DFT results

Within r²SCAN+rVV10, Nb_Mo–V_Se complex in free-standing monolayer 2H-MoSe2 is found to have a favored charge state with the Fermi energy at the gap centre of -1 e. Nb_Mo–H_ad complex in free-standing monolayer 2H-MoTe2 was studied in rev-vdW-DF2, where its favored charge state with the Fermi energy at the gap centre equals 0.00 e. Within r²SCAN+rVV10, a 4% biaxially stretched free-standing 2H-WSe2 monolayer containing one selenium monovacancy is found to have a favored charge state with the Fermi energy at the gap centre of 0.00 e. Within dielectric-dependent range-separated hybrid r²SCAN, Cu_S in free-standing monolayer 2H-MoS2 is found to have a favored charge state with the Fermi energy at the gap centre of 0.00 e, an upper end of the range of stable charges of 1 e and a minimum stable defect charge q_min of -1 e. Br_ad on free-standing ML 2H-WS2 was studied in dielectric-dependent range-separated hybrid r²SCAN, where its favored charge state with the Fermi energy at the gap centre equals 0.00 e, its upper end of the range of stable charges equals 1 e and its minimum stable defect charge q_min equals -1 e. Ge_S in free-standing monolayer 1T-SnS2 was studied in dielectric-dependent range-separated hybrid r²SCAN (remark: a further charge may be stable), where its favored charge state with the Fermi energy at the gap centre equals 0.00 e, its upper end of the range of stable charges equals 2 e and its minimum stable defect charge q_min equals -2 e. free-standing single layer of 1T-HfS2 with one adsorbed gold atom was studied in HSE06, where its favored charge state with the Fermi energy at the gap centre equals 1 e, its upper end of the range of stable charges equals 1 e and its minimum stable defect charge q_min equals -1 e. free-standing single layer of 1T-PtS2 with one adsorbed oxygen atom was studied in HSE06, where its favored charge state with the Fermi energy at the gap centre equals 0.00 e and its only stable charge state equals 0.00 e.